Simulation summary

We ran DFT (LDA) on a neutral antimony antisite on the tellurium site (SbTe) (next to 3 Ga) in GaGe2SbTe5 (space group P3m1, no. 156) (36-atom cell) and found that its density of states within about 0.4 eV of the Fermi level is 0.340 states/eV per atom. We ran SCAN on nickel disilicide (NiSi2) (space group Fm-3m, no. 225) and found that its density of states within about 0.4 eV of the Fermi level is 0.278 states/eV per atom. We ran DFT-PBEsol on C2GeSi3 (space group I-4m2, no. 119) and found that its density of states within about 0.4 eV of the Fermi level is 0.203 states/eV per atom. When a neutral nickel antisite on the copper site (NiCu) in Al5CuNi (space group R3m, no. 160) (28-atom cell) is calculated with DFT-PBE, the density of states within about 0.4 eV of the Fermi level is 0.401 states/eV per atom.